monoclinic hafnium dioxide [P2$_{1}$/c], niobium replacing hafnium complexed with an interstitial fluorine atom (Nb$_{Hf}$–F$_{i}$), charge state -2, total spin 1, approximate point group C1 by DFT-HSE06 => net spin on all the F atoms 0.01 electrons, net spin on all the Hf atoms 0.10 electrons, net spin on all the Nb atoms 1.48 electrons, net spin on all the O atoms 0.41 electrons
bixbyite yttrium(III) oxide, fluorine replacing oxygen complexed with hafnium replacing yttrium (F$_{O}$–Hf$_{Y}$), charge state -2, S = 1, Y site with 6 O neighbors at 2.28 Å on average, approximate C1 symmetry by PBEsol on HSE06 geometries => net spin on all the F atoms 0.02 electrons, net spin on all the Hf atoms 0.15 electrons, net spin on all the O atoms 0.72 electrons, net spin on all the Y atoms 1.11 electrons
hafnium zirconate [Pc], fluorine replacing oxygen complexed with lanthanum replacing hafnium (F$_{O}$–La$_{Hf}$), polar orthorhombic phase, alternating Hf/Zr (001) layers, charge state -1, S = 1/2, O site coordinated by 1 Hf and 2 Zr (average distance 2.11 Å), approximately C1 symmetry by PBEsol on HSE06 geometries => net spin on all the F atoms 0.01 electrons, net spin on all the Hf atoms 0.17 electrons, net spin on all the La atoms 0.01 electrons, net spin on all the O atoms 0.32 electrons, net spin on all the Zr atoms 0.49 electrons
wurtzite gallium mononitride, fluorine replacing nitrogen complexed with manganese replacing gallium (F$_{N}$–Mn$_{Ga}$), q = +1, S = 5/2, approximate Cs symmetry by DD-PBE0 on HSE06 geometries => net spin on all the F atoms 0.06 electrons, net spin on all the Ga atoms 0.10 electrons, net spin on all the Mn atoms 4.55 electrons, net spin on all the N atoms 0.28 electrons
zincblende SiGe, interstitial fluorine atom complexed with an interstitial oxygen atom (F$_{i}$–O$_{i}$), ordered alloy phase, net charge 0, electron spin 1/2, defect symmetry ≈ Cs by DD-PBE0 on HSE06 geometries (remark: this charge is never the stable one; sensitive to the k-mesh) => net spin on all the F atoms 0.01 electrons, net spin on all the Ge atoms 0.59 electrons, net spin on all the O atoms 0.04 electrons, net spin on all the Si atoms 0.36 electrons
hexagonal lanthanum(III) oxide, fluorine replacing oxygen complexed with hafnium replacing lanthanum (F$_{O}$–Hf$_{La}$), S = 1/2 center of charge -1 and roughly C1 symmetry, on the O site coordinated by 6 La at 2.73 Å on average by r2SCAN on HSE06 geometries (remark: the cell is far too small for this state) => net spin on all the F atoms 0.00 electrons, net spin on all the Hf atoms 0.00 electrons, net spin on all the La atoms 0.57 electrons, net spin on all the O atoms 0.43 electrons
HfSiO4 [I41/amd], F on O's site next to a vacancy of O, charge 0, spin 1/2, about Cs symmetry by DFT-HSE06 (remark: this charge is never the stable one) => net spin on all the F atoms 0.06 electrons, net spin on all the Hf atoms 0.26 electrons, net spin on all the O atoms 0.24 electrons, net spin on all the Si atoms 0.44 electrons
rutile germanium oxide, fluorine replacing oxygen complexed with nitrogen replacing oxygen (F$_{O}$–N$_{O}$), +1 charge state, S = 1/2, near-C2v symmetry by r2SCAN on HSE06 geometries => net spin on all the F atoms 0.00 electrons, net spin on all the Ge atoms -0.03 electrons, net spin on all the N atoms 0.87 electrons, net spin on all the O atoms 0.16 electrons